Calculated properties

PNF2 (Cmc2_1, orthorhombic) by HSE06, on the structure from r2SCAN+rVV10 -> electronic contribution to the relative permittivity at the HSE06 level 2.25